Simulation summary

formula & symmetry & system & method & remark & result \\
\hline
TiMoS$_{2}$Te$_{2}$ & P3m1 & - & DFT-LDA & - & N(E) within ~0.4 eV of E$_{F}$ 0.446 states/eV per atom \\
Ag$_{5}$Pb$_{2}$O$_{6}$ & P-31m & Sn at the Pb position (SnPb), 1/4 substitution & r2SCAN meta-GGA & - & N(E) within ~0.4 eV of E$_{F}$ 0.113 states/eV per atom \\
PtSeTe & P3m1 & Bi at the Se position (BiSe), 1/9 substitution & MS2 & doubtful: the average over energy may be far from the value at the Fermi level itself, and can even change the other way & N(E) within ~0.4 eV of E$_{F}$ 0.299 states/eV per atom \\
alpha-Sr & - & - & r2SCAN meta-GGA & - & N(E) within ~0.4 eV of E$_{F}$ 1.192 states/eV per atom \\
C15b MgCu$_{4}$Sn & - & Sb at the Sn position (SbSn), 1/4 substitution & DFT (PBE) & - & N(E) within ~0.4 eV of E$_{F}$ 0.184 states/eV per atom \\
zinc-blende SnGe & - & neutral vacant Sn site (VSn), 32-atom simulation cell & DFT (PBE) & - & N(E) within ~0.4 eV of E$_{F}$ 0.307 states/eV per atom \\
Mn$_{2}$Co$_{3}$Ni$_{3}$ & P-4m2 & - & WC & - & N(E) within ~0.4 eV of E$_{F}$ 1.405 states/eV per atom; spin polarisation near the Fermi level 14.71 %; largest local magnetic moment (spin contribution) 2.770 μB \\
PdTa2S3Se3 & - & P substituting for Se (site 1 of 3) in a sheet, 1 in 9 & DFT (PBEsol) & - & N(E) within ~0.4 eV of E$_{F}$ 0.197 states/eV per atom \\
LaAuGe & P6$_{3}$mc & - & DFT (PBEsol) & - & N(E) within ~0.4 eV of E$_{F}$ 0.279 states/eV per atom \\
orthorhombic ZrRuP & - & As at the P position (AsP), with 25% arsenic & r2SCAN meta-GGA & - & N(E) within ~0.4 eV of E$_{F}$ 0.524 states/eV per atom \\
Ti$_{2}$RuOs & Fm-3m & - & r2SCAN meta-GGA & - & N(E) within ~0.4 eV of E$_{F}$ 0.223 states/eV per atom \\
TaMoC$_{2}$ & Imm2 & W at the Ta position (WTa), with 25% tungsten & DFT (PBEsol) & - & N(E) within ~0.4 eV of E$_{F}$ 0.445 states/eV per atom \\
TiMoSi$_{2}$ & Pmn2$_{1}$ & - & DFT (PBEsol) & - & N(E) within ~0.4 eV of E$_{F}$ 0.579 states/eV per atom \\
Al$_{4}$N$_{3}$As & Amm2 & - & TPSS & - & N(E) within ~0.4 eV of E$_{F}$ 0.102 states/eV per atom \\
ZrMoS3Te & P3m1 & - & DFT-LDA & doubtful: the average over energy may be far from the value at the Fermi level itself, and can even change the other way & N(E) within ~0.4 eV of E$_{F}$ 0.463 states/eV per atom \\
Ti$_{3}$AlC$_{2}$ MAX phase & - & Nb at the Ti position (NbTi) (3-fold site), with 5.56% niobium & DFT (PBEsol) & - & N(E) within ~0.4 eV of E$_{F}$ 0.327 states/eV per atom \\